First-principles data

compound; case; theory; remark; ¹⁷O quadrupole coupling constant (C_Q) [MHz]
amorphous oxide with a metal composition of In:Ga:Zn = 1:3:2; O atom (bonded to 2 Ga and 1 Zn at 1.84 to 1.97 Å), defect-free, melt-quenched sample 6; r²SCAN with semicore states; "such values missed their lab check; a learned potential made the glass"; 4.89